Calculated properties

Q: What does r2SCAN give for Sn3SeTe2 in P-3m1 (+1% uniaxial strain along [0001])?
A: The lowest optical-branch frequency at the BZ center (negative for an imaginary mode) is -65.36 cm⁻¹.

Task: estimate the MACE-MPA-0 (machine-learned potential) result for Ti2V2CN3 in Cmmm.
Answer: lowest optical-branch frequency at the BZ center (negative for an imaginary mode) 141.1 cm⁻¹